Ga2Ge2O7 (C2/c)
functional: HSE06
calculated least direct gap: 4.79 eV
calculated band gap with spin-orbit coupling: 4.79 eV

ordered Ba0.25Sr0.75TiO3 (I4mm)
functional: r2SCAN
volume: 12.2 Å³ per atom

CaCu5-type LaNi5 (P6/mmm)
functional: r2SCAN
remark: another defect is cheaper
energy of the cheapest swap of two unlike atoms: 4.49 eV

Nb4O5 (P42/nmc), interstitial Br
functional: r2SCAN
remark: may include the filling of a band
binding energy of one added Br atom: -5.43 eV

GdInO3 (P63cm), neutral O vacancy, O-rich
functional: r2SCAN
formation energy: 4.05 eV

Y6CoBi2 (P-62m), spin-unpolarized
functional: r2SCAN
volume: 27.9 Å³ per atom

BaPd4B (Pnma)
functional: r2SCAN
shear modulus: 40 GPa
Young's modulus: 106 GPa

zirconium germanate (ZrGeO4) (I41/amd)
functional: HSE06
calculated least direct gap: 6.31 eV